DFT results

With anisotropic Eliashberg theory in PBEsol, we obtain for zirconium carbosulfide MAX phase [P63/mmc] a superconducting transition temperature from anisotropic Eliashberg theory of 0.0 K. Calculations on AcAu2 [P6/mmm] with anisotropic Eliashberg theory in PBEsol yield a superconducting transition temperature from anisotropic Eliashberg theory of 0.2 K. Calculations on Zr6ReBi2 [P-62m] with anisotropic Eliashberg theory in PBEsol yield a superconducting transition temperature from anisotropic Eliashberg theory of 14.1 K. With anisotropic Eliashberg theory in PBEsol, we obtain for Zr3GaH [Pm-3m] a superconducting transition temperature from anisotropic Eliashberg theory of 3.2 K. Calculations on Pd5SnAs [P4/mmm] with anisotropic Eliashberg theory in PBEsol yield a superconducting transition temperature from anisotropic Eliashberg theory of 0.0 K. With anisotropic Eliashberg theory in PBEsol, we obtain for ReGa4 [Im-3m] a superconducting transition temperature from anisotropic Eliashberg theory of 3.6 K. With anisotropic Eliashberg theory in PBEsol, we obtain for RhPb2 [I4/mmm] a superconducting transition temperature from anisotropic Eliashberg theory of 7.6 K. In the lab, RhPb2 (C16, I4/mcm) shows a superconducting temperature of 2.66 K. With anisotropic Eliashberg theory in PBEsol, we obtain for Y3ScZn4 [Im-3m] a superconducting transition temperature from anisotropic Eliashberg theory of 4.0 K. With anisotropic Eliashberg theory in PBEsol, we obtain for TiMo2C2 [P-3m1] a superconducting transition temperature from anisotropic Eliashberg theory of 0.5 K. With anisotropic Eliashberg theory in PBEsol, we obtain for Hf2Zr3S3 [P-6m2] a superconducting transition temperature from anisotropic Eliashberg theory of 0.6 K. With anisotropic Eliashberg theory in PBEsol, we obtain for Ta2NbRu [Fm-3m] a superconducting transition temperature from anisotropic Eliashberg theory of 0.0 K. With anisotropic Eliashberg theory in PBEsol, we obtain for TlInPb2 [P4/mmm] a superconducting transition temperature from anisotropic Eliashberg theory of 4.0 K.